## fluorinated monoclinic HfO2(001), with 7.6 bridging F per nm², intact adsorbed CO, coverage 0.95 per nm²
r²SCAN on r²SCAN+rVV10 geometries results
remark: one of several forms of this termination; the surface is metastable, as it has a lower form
shift of the vacuum level by the adsorbate (relative to the adsorbate-free surface): -0.31 eV